We ran ωB97M-V//r²SCAN+rVV10 on the etch step (*O)2SiF(OH) + H2O(g) → (*O)SiF(OH)2 + *OH (H2O breaking the Si-O back bond) on amorphous SiO2 surface bearing 4.1 OH per square nanometre (starting geometry around one Si atom: Si-F bond of 1.59 Å, Si-O bonds of 1.59, 1.61 and 1.63 Å, in a cell of 1.45 nm²) (remark: r2SCAN+rVV10 missed its lab check on barriers; one patch of a glass that a learned potential made; one site of one small amorphous model; the reference surface relaxed to a lower form; the surface is metastable, as it has a lower form) and found that its activation barrier (from the adsorbed state) is 1.50 eV, its transition-state energy (relative to the separated reactants) is 0.73 eV and its reverse barrier is 0.86 eV.

We ran rev-vdW-DF2//r²SCAN+rVV10 on the reaction GeH3SiH3(g) → GeH3* + SiH3* (dissociative adsorption) at two neighbouring rebonded atoms at a step's foot (bare Si and bare Si) on stepped Si(001)-(2×1) with rebonded SB steps, H-terminated except at the reaction site (4.73 nm² supercell) (remark: r2SCAN+rVV10 missed its lab check on barriers) and found that its activation barrier (from the adsorbed state) is 0.23 eV, its transition-state energy (relative to the separated reactants) is -0.44 eV and its overall barrier (largest rise from any state to a later one) is 0.23 eV.